First-principles data

crystal & theory & Sc-Br distance (reacting bond in the first reactant) [Å] & Sc-Br Mayer bond order (reacting bond in the first reactant) & Hirshfeld charge on the Sc in the first reactant [e] & Si-F distance (reacting bond in the second reactant) [Å] & Si-F Mayer bond order (reacting bond in the second reactant) & Hirshfeld charge on the Si in the second reactant [e] \\
\hline
vapor-phase conversion of ScBr3 and SiF4 into ScBr2F and SiBrF3 by exchange of ligands & ωB97X-D3(BJ) & 2.41 & 1.12 & 0.59 & 1.57 & 1.20 & 0.69 \\